Calculated properties

Compound	System	Theory	Shortest adsorbate-to-substrate O–Ir bond distance [Å]	Intramolecular O–H bond length of the adsorbed species [Å]
OH adsorbed on the (111) face of iridium after preadsorption of 1.9 C5H4CH3 groups per nm²	lateral cell area: 1.61 nm²	rev-vdW-DF2	2.03	0.98